Simulation summary

## CoFe (P-6m2), (11-20) face, 3.6 Å thin film
DFT-PBE results
electron work function: 3.29 eV

## Pb2HfZrO6 (R3m)
SevenNet-0 (machine-learned potential) results
cell volume per atom: 15.0 A^3/atom